First-principles data

## Pb2MgS3 in P-3m1
PBEsol results
remark: without LO-TO splitting
top zone-centre optical mode: 279 cm⁻¹

## Zr2Ni in I4/mcm
PBEsol results
average DOS within approximately ±0.2 eV of the Fermi level: 1.027 states/eV per atom
Drude plasma energy ħω_p averaged over directions: 3.447 eV
intraband plasma frequency ω_p (E ∥ ab): 3.569 eV
c-axis unscreened plasma energy: 3.191 eV
product of resistivity and electron mean free path, averaged over directions: 11.69 10⁻¹⁶ Ω m²
resistivity–mean free path product in the basal plane: 11.18 10⁻¹⁶ Ω m²